Compound  Space group  Case  Method  Remark  Isotropic hf interaction constant a of ⁶⁹Ga [MHz]  Ga-69 dipolar hyperfine constant A_dip (A∥ = A_iso + 2A_dip) [MHz]
wurtzite GaN  P63mc  P on N's site next to interstitial F, charge 0, spin 1/2, about Cs symmetry, nucleus: Ga with 3 N at 1.94 Å and 1 P at 2.25 Å, 2.25 Å from the atom with the most spin, mean of 2 alike  DD-PBE0 on HSE06 geometries  this charge is never the stable one; the isotropic part lacks core polarization  -11.4  2.69
β-Ga2O3  C2/m  C on O's site next to F on O's site, charge 0, spin 1/2, on the O site with 3 Ga at a mean 1.91 Å and the O site with 3 Ga at a mean 1.87 Å, about C1 symmetry, nucleus: Ga with 3 O at 1.87 to 1.91 Å and 1 C at 1.89 Å, 1.89 Å from the atom with the most spin  r2SCAN on HSE06 geometries  this charge is never the stable one; the isotropic part lacks core polarization; in a test radical the isotropic part was over 25% off the all-electron value  -192  6.78